Simulation summary

Formula, Symmetry, Method, Remark, Formation energy [eV/atom]
monoclinic I6 Sn1 Sr2, C2/m, rVV10, -, -1.67
Mg4La6BC, C2/m, DFT-r2SCAN, -, -0.08
orthorhombic Al1 Ta6 W5, Immm, DFT-HSE06, doubtful: it includes the strain energy of another functional's geometry, -0.13
SnTe2, P-3m1, DFT-HSE06, doubtful: it includes the strain energy of another functional's geometry, -0.08
rhombohedral Cd1 Se8 Zn3, R3̄, DFT-PBEsol, -, -0.33
tetragonal Bi1 O4 Y1, I4₁/amd, DFT-HSE06, -, -1.90
monoclinic In1 Ir4 Sc8 Zn1, C2/m, DFT-PBEsol, -, -0.71
orthorhombic Cu5 Ru1 Ti6, Cmm2, PET-MAD-S 1.6 (machine-learned potential), -, -0.16
NbVO5, P4/nmm, DFT-PBEsol, -, -2.56
tetragonal Fe1 In1 Zr2, P4/mmm, rMS-RPBEl, doubtful: it includes the strain energy of another functional's geometry, -0.27
MnFeCoNi, I-4m2, DFT-r2SCAN, doubtful: it includes the strain energy of another functional's geometry, 0.12
orthorhombic S1 Se1 Sn1, Pccm, PET-MAD-S 1.6+D3(BJ) (machine-learned potential), -, -0.36
Nb2TiVS8, Cmmm, AM05, doubtful: it includes the strain energy of another functional's geometry, -0.98
HgZnSe2, Pna21, PBEsol+D3(BJ), doubtful: it includes the strain energy of another functional's geometry, -0.34
monoclinic Ag2 Bi1 K2 Na2 Sb1, Pm, SevenNet-l3i5 (machine-learned potential), -, -0.34
orthorhombic Ir3 Mg2 Zn3, Amm2, MACE-MPA-0 (machine-learned potential), -, -0.26
monoclinic Mg2 Mo1 Se8 W1, P2, PET-OMAD-S (machine-learned potential), -, -0.44
tetragonal Al1 Li1 Se2, I4̄2d, TM, -, -1.08
MoCoGe4, Pmc21, PET-OMat-S (machine-learned potential), -, -0.04
monoclinic Br3 Cl1 I2 Rb2 Te1, Cm, LAK, doubtful: it includes the strain energy of another functional's geometry, -1.27
In2Al2PSb3, Cmm2, DFT-HSE06, -, -0.27
YCo3NiSn6, Cm, DFT-PBEsol, -, -0.34
orthorhombic N3 V1 Zr2, Immm, DFT-PBEsol, -, -1.63
orthorhombic Al1 N4 Sc3, Pmmn, DFT-HSE06, -, -1.85